DFT results

With MACE-MPA-0 (machine-learned potential), we obtain for MoW₂NbC₄ (Cmm2) a volume of 10.6 Å³/atom.

With MACE-MPA-0 (machine-learned potential), we obtain for antiperovskite GaFe₃C a volume of 10.8 Å³/atom.